YMgIn (P-62m) | DFT (r2SCAN) | share of sunlight that a flat surface absorbs: 41 % | plasmonic quality −ε1/ε2 at 633 nm: 0.17 | reflectance at 633 nm: 60 % | transmittance of daylight through a film 10 nm thick: 19 %
Lu3In (P63/mmc) | DFT (r2SCAN) | formation energy: -0.30 eV/atom
ScAl<sub>3</sub>O<sub>3</sub>N<sub>2</sub> (P6<sub>3</sub>/mmc), temperature: 300, grain: 20 | DFT (r2SCAN) | lattice thermal conductivity in its best direction at 300 K by the Boltzmann equation in r2SCAN: 30.68 W/(m K) | mean lattice thermal conductivity with one isotope of each element at 300 K by the Boltzmann equation in r2SCAN: 29.00 W/(m K) | share of the heat-carrying phonons' scattering that is by four-phonon collisions at 300 K by the Boltzmann equation in r2SCAN: 4 % | free path beyond which half of the heat is carried at 300 K by the Boltzmann equation in r2SCAN: 71.8 nm
TlTaCl<sub>6</sub> (C2/c) | hybrid DFT (HSE06) | calculated band gap: 3.79 eV
Cu<sub>2</sub>ZnSiSe<sub>4</sub> (I-4) | a calculation of effective masses (r2SCAN on HSE06's structure, without spin-orbit coupling) | hole mass in the lightest direction: 0.90 mₑ | hole mass in the heaviest direction: 1.08 mₑ | holes' distance to the next band at their edge: 0.08 eV | electrons' least distance to the next band, among the states near their edge: 0.92 eV | holes' least distance to the next band, among the states near their edge: 0.01 eV | mean mass of the heavier carrier in r2SCAN: 1.01 mₑ
TlAgS (Pnma) | hybrid DFT (HSE06) | calculated least direct gap: 1.07 eV
ZrTe<sub>3</sub> (Pmmn) | r2SCAN+D4 | calculated band gap: 0.00 eV; vs measured: ZrTe3 (monoclinic, P21/m): band gap 0 eV (a metal, no gap)
AgHgPS<sub>4</sub> (Pc) | at 0 K, r2SCAN | largest clamped Pockels coefficient r: 7.94 pm/V | largest clamped n³r over the permittivity along the field: 10.95 pm/V | clamped n³r in the best direction: 140.1 pm/V
Sn<sub>3</sub>O<sub>4</sub> (P2<sub>1</sub>/c) | r2SCAN+rVV10 | density: 6.17 g/cm³ | energy above competing phases: 25 meV/atom | cohesive energy: 4.76 eV/atom
ordered SrSn<sub>0.5</sub>Ge<sub>0.5</sub>O<sub>3</sub> (I4/m) | hybrid DFT (HSE06) | volume: 12.0 Å³/atom
La6CuZn (P4/mmm) | DFT (PBEsol) | net magnetic moment: 0.00 μB/atom
YBi<sub>2</sub>O<sub>3</sub>Cl<sub>3</sub> (P2<sub>1</sub>/m) | hybrid DFT (HSE06) | calculated band gap: 4.36 eV
SrPd<sub>9</sub>As<sub>2</sub>P<sub>3</sub> (P6<sub>3</sub>/mmc) | DFT (r2SCAN) | lowest optical vibration: 33 cm⁻¹ | highest vibration at Γ, without the longitudinal shift: 423 cm⁻¹ | frequency of Sr in step with its own copies: 39 cm⁻¹
HgF<sub>2</sub> (Fm-3m) | r2SCAN+D4 | density: 9.35 g/cm³ | energy above competing phases: -223 meV/atom
NaTl<sub>2</sub>Sn (Fm-3m) | DFT (r2SCAN) | net magnetic moment: 0.00 μB/atom
AsPTe<sub>2</sub>I<sub>2</sub> (P3m1) | hybrid DFT (HSE06) | calculated band gap: 1.24 eV
LaRh<sub>3</sub>C (Pm-3m) | DFT (r2SCAN) | resistivity at 300 K of a square wire 8 nm wide in r2SCAN: 107.7 μΩ cm
AgSnF<sub>7</sub> (Cm) | r2SCAN with independent particles and HSE06's gap | electronic permittivity by independent particles: 2.76 | spread of the onset of absorption between polarisations: 0.07 eV | limiting solar efficiency of a film 500 nm thick: 10.0 % | absorption coefficient at 589 nm: 0.00 per μm
cubic Na<sub>3</sub>SbSe<sub>4</sub> (I-43m) | DD-RSH-CAM with spin-orbit coupling | calculated excess of the least direct gap over the band gap by DD-RSH-CAM: 0.00 eV
Ta2Te (P4/nmm) | r2SCAN+D4 | calculated band gap of a free layer: 0.00 eV
TlMgTa<sub>2</sub>O<sub>6</sub> (R3) | DFT (r2SCAN) | net magnetic moment: 0.10 μB/atom
Li<sub>4</sub>CdP<sub>2</sub> (R-3m) | r2SCAN+rVV10 | volume: 18.9 Å³/atom
LuMg<sub>2</sub>S<sub>3</sub> (C2/m) | DFT (r2SCAN) | formation energy: -1.69 eV/atom
GeSiH (P-3m1) | r2SCAN+rVV10 | density: 3.22 g/cm³ | cohesive energy: 3.69 eV/atom
LiSiBO<sub>4</sub> (I-4) | r2SCAN+rVV10 | static dielectric constant: 5.8
Ba2Cd (I4/mmm), wavelength: 633, thickness: 10 | r2SCAN, from the optical spectrum | plasma energy of the free electrons: 3.39 eV
K<sub>3</sub>CoO<sub>4</sub> (I-43m) | r2SCAN+U | density: 2.93 g/cm³
Tl<sub>2</sub>MgBr<sub>2</sub>Cl<sub>2</sub> (I4/mmm) | DD-r2SCANH with spin-orbit coupling | excess of the least direct gap over the band gap by DD-r2SCANH: 0.00 eV
NaGeSbO<sub>5</sub> (C2/c) | hybrid DFT (HSE06) | calculated band gap: 4.14 eV
Rb<sub>5</sub>Ag<sub>3</sub>Cr<sub>4</sub>O<sub>16</sub> (P-3m1) | hybrid DFT (HSE06) | calculated least direct gap: 3.67 eV
Ce<sub>2</sub>ON<sub>2</sub> (P-3m1) | hybrid DFT (HSE06) | calculated band gap: 2.12 eV
Cs<sub>2</sub>K<sub>2</sub>AuBi (Cmcm), element: Cs | a learned potential, harmonic, on a structure that the potential relaxed and DFT didn't | lowest optical phonon at Γ (negative if imaginary) by a learned potential: 24 cm⁻¹ | highest phonon at Γ without the LO shift by a learned potential: 138 cm⁻¹ | lowest phonon among the waves that double the cell (negative if imaginary) by a learned potential: 5 cm⁻¹ | most imaginary phonon (negative, or 0 if there is none) by a learned potential: 0 cm⁻¹ | top of the phonon spectrum by a learned potential: 138 cm⁻¹ | mean phonon frequency by a learned potential: 63 cm⁻¹